Calculated properties

With HISS, we obtain for In_P defect close to the pseudomorphic In₀.₅Ga₀.₅As-on-InP(001) interface (in InP, 5.2 Å from interface 1, bonded to 4 In atoms) (remark: one site in one model; shallow levels aren't counted) a stable defect charge at E_F − E_V = 0, with E_V that of In₀.₅Ga₀.₅As of 1 e and a q(E_F = E_CBM), In₀.₅Ga₀.₅As of -1 e.